{"compound": "hafnium oxydifluoride", "space_group": "P3121, no. 152", "method": "r²SCAN, of the electrons alone, at long wavelengths", "refractive index": 1.604, "birefringence": 0.055}
{"compound": "ScCuAsI", "space_group": "P-3m1, no. 164", "method": "r²SCAN, of the electrons alone, at long wavelengths", "refractive index": 3.136, "birefringence": 0.940}
{"compound": "LiAuAs2I8", "space_group": "C2, no. 5", "method": "r²SCAN, of the electrons alone, at long wavelengths", "refractive index": 2.358, "birefringence": 0.336}
{"compound": "InNbWO6", "space_group": "Imma", "method": "r²SCAN, of the electrons alone, at long wavelengths", "refractive index": 2.440, "birefringence": 0.072}
{"compound": "K2Be2TeS4", "space_group": "C2/m, no. 12", "method": "r²SCAN, of the electrons alone, at long wavelengths", "refractive index": 2.274, "birefringence": 0.826}
{"compound": "NaLi3SiO4", "space_group": "I41/a, no. 88", "method": "r²SCAN, of the electrons alone, at long wavelengths", "refractive index": 1.581, "birefringence": 0.008}
{"compound": "Ba7(CN2)3F8", "space_group": "C2/m", "method": "r²SCAN, of the electrons alone, at long wavelengths", "refractive index": 1.710, "birefringence": 0.180}
{"compound": "cubic perovskite cesium calcium fluoride", "space_group": "Pm-3m, no. 221", "method": "r²SCAN, of the electrons alone, at long wavelengths", "refractive index": 1.507, "birefringence": 0.000}
{"compound": "zirconium germanate", "space_group": "P-421m, no. 113", "method": "PBE, of the electrons alone", "refractive index": 2.241, "birefringence": 0.132}
{"compound": "Tl2VO2F3", "space_group": "Cm, no. 8", "method": "r²SCAN, of the electrons alone, at long wavelengths", "refractive index": 1.823, "birefringence": 0.195}
{"compound": "vanadium(V) oxide", "space_group": "Pna21, no. 33", "experiment": "V2O5 (Pmmn): refractive index = 2.42", "method": "r²SCAN, of the electrons alone, at long wavelengths", "refractive index": 2.303, "birefringence": 0.293}
{"compound": "V4WO13", "space_group": "Pm, no. 6", "method": "r²SCAN, of the electrons alone, at long wavelengths", "refractive index": 2.284, "birefringence": 0.448}
{"compound": "GeIBr", "space_group": "Pnma", "method": "r²SCAN, of the electrons alone", "refractive index": 2.440, "birefringence": 0.390}
{"compound": "YBiMoO6", "space_group": "Pca21", "method": "r²SCAN, of the electrons alone, at long wavelengths", "refractive index": 2.211, "birefringence": 0.026}
{"compound": "Li4NCl", "space_group": "R-3m, no. 166", "method": "r²SCAN, of the electrons alone", "refractive index": 1.918, "birefringence": 0.010}
{"compound": "LiBaCl3", "space_group": "R-3c, no. 167", "method": "r²SCAN, of the electrons alone, at long wavelengths", "refractive index": 1.756, "birefringence": 0.014}